{"compound": "LaCrOSe2", "space_group": "C2/m", "system": "(010) surface, 7.7 Å film", "method": "r²SCAN", "average nearest-neighbor distance [Å]": 2.289, "film thickness (nucleus to nucleus) [Å]": 6.149, "shortest nearest-neighbor distance [Å]": 1.940}
{"compound": "GaNi6Mn", "space_group": "#123", "system": "chromium dopant on a manganese site, 1 in 4", "method": "r²SCAN", "density of states within about 0.4 eV of the Fermi energy [states/eV per atom]": 0.703, "spin polarization P close to the Fermi level [%]": -17.75, "net μ_spin per cell [μ_B]": 24.21, "maximum site-projected spin moment [μ_B]": 3.653}
{"compound": "CrTa3", "space_group": "#123", "system": "neutral boron in an interstitial position, 32-atom cell, Cr-rich", "method": "r2SCAN+rVV10", "energy of formation [eV]": -0.25}
{"compound": "In5Ti4Sc", "space_group": "#123", "method": "MACE-MPA-0 (machine-learned potential)", "c44 [GPa]": 72.83, "Voigt-Reuss-Hill Poisson ratio ν_VRH": 0.275, "vL (polycrystal) [km/s]": 4.730, "isotropic aggregate VS [km/s]": 2.634, "Debye temperature from elastic wave velocities [K]": 323.3}
{"compound": "Ir7V", "space_group": "#225", "system": "neutral vanadium vacancy, 32-atom cell, Ir-rich", "method": "r2SCAN+D3(BJ)", "remark": "doubtful", "energy of formation [eV]": 1.22}
{"compound": "In3Ga2P2Sb3", "space_group": "C2", "system": "neutral Ga vacancy, 30-atom cell, from the pure elements", "method": "DFT-LDA", "remark": "doubtful: it includes the strain energy of another functional's geometry", "energy of formation [eV]": 2.89}
{"compound": "TiPtTe4", "space_group": "P-3m1", "system": "Bi substituting for Pt, 1 in 4", "method": "DFT-LDA", "density of states within about 0.4 eV of the Fermi energy [states/eV per atom]": 0.573}
{"compound": "NiSr2H5", "space_group": "#107", "system": "neutral interstitial strontium, 32-atom cell", "method": "r²SCAN", "maximum displacement of a host atom from its unrelaxed position [Å]": 0.309}
{"compound": "D03 GaFe3", "system": "silicon dopant on an iron site (next to 8 Fe), 4.17% Si", "method": "r²SCAN", "density of states within about 0.4 eV of the Fermi energy [states/eV per atom]": 0.735, "spin polarization P close to the Fermi level [%]": -50.16, "net μ_spin per cell [μ_B]": 53.8, "maximum site-projected spin moment [μ_B]": 2.594}
{"compound": "Ca3CoIn3Sn2", "space_group": "P-62m", "system": "neutral Sn-on-Ca antisite, 27-atom cell", "method": "vdW-DF2", "density of states within about 0.4 eV of the Fermi energy [states/eV per atom]": 0.425}
{"compound": "AuZr2C", "space_group": "#63", "system": "(001) surface, 9.3 Å film", "method": "r²SCAN", "specific surface energy [J m-2]": 1.69}
{"compound": "Hg5BeTe6", "space_group": "#8", "system": "gallium dopant on a mercury site (site 1 of 3), 1 in 15", "method": "HSE", "energy of substitution [eV]": 0.45}
{"compound": "Ir2CoGe4", "system": "(110) film, about 10 Å thick (on the ordered crystal's own axes), with Si for the outermost Ge", "method": "HSEsol", "work function [eV]": 4.93}
{"compound": "Pd4Cu3Sn2", "space_group": "C2/m", "system": "(100) surface, 8.0 Å film", "method": "HSE", "calculated VBM–CBM gap [eV]": 0.00}
{"compound": "Ca2Pt3AlSi4", "space_group": "C222", "system": "Ni substituting for Pt (4-fold site), 1 in 9", "method": "HSE", "density of states within about 0.4 eV of the Fermi energy [states/eV per atom]": 0.293}
{"compound": "Ru2LaGeP", "space_group": "#107", "system": "(100) surface, 6.2 Å film", "method": "r2SCAN+SOC", "calculated VBM–CBM gap [eV]": 0.00}
{"compound": "ZnNi4", "system": "slab cut parallel to the (110) plane, about 12 Å thick ({210} on the underlying cubic axes)", "method": "GGA-PBEsol", "length of lattice vector a [Å]": 3.510, "cell length b [Å]": 7.832, "average nearest-neighbor distance [Å]": 2.411, "thickness t measured between outermost atomic centres [Å]": 10.70}
{"compound": "Ga5InPAs5", "space_group": "#3", "system": "cadmium dopant on a gallium site (site 2 of 3), 1 in 10", "method": "r²SCAN", "length of lattice vector a [Å]": 5.684, "cell length b [Å]": 5.685, "lattice constant c [Å]": 9.198, "doped-site bond distance d_avg, averaged over the 4 nearest neighbours [Å]": 2.600, "per-atom volume change ΔV/V0 [%]": 1.622}
{"compound": "YCoF5", "space_group": "C2/c", "system": "O substituting for F (2-fold site), 1 in 20", "method": "HSE", "energy of substitution [eV]": 3.01}
{"compound": "tetra-auricupride (CuAu)", "system": "indium dopant on a copper site, 1 in 16", "method": "GGA-PBEsol", "remark": "doubtful: it relaxed to a cell whose proportions differ from the given one's by over 8%", "density of states within about 0.4 eV of the Fermi energy [states/eV per atom]": 0.304}
{"compound": "KCsSb3", "space_group": "#69", "system": "rubidium dopant on a potassium site, 1 in 6", "method": "GGA-PBEsol", "calculated energy of the lowest unoccupied state relative to the highest occupied state [eV]": 0.000}
{"compound": "EuHBr", "space_group": "#129", "system": "(100) surface, 6.1 Å film", "method": "GGA-PBEsol", "magnetic moment per atom [Bohr magnetons per atom]": 2.33}
{"compound": "Hf2Te", "space_group": "C2/m", "method": "rev-vdW-DF2", "remark": "doubtful: it includes the strain energy of another functional's geometry", "heat of formation [eV atom⁻¹]": -0.47}
{"compound": "Sc7Ge2Te2", "space_group": "Imm2", "system": "neutral Ge interstitial, 33-atom cell", "method": "HSEsol", "density of states within about 0.4 eV of the Fermi energy [states/eV per atom]": 0.586}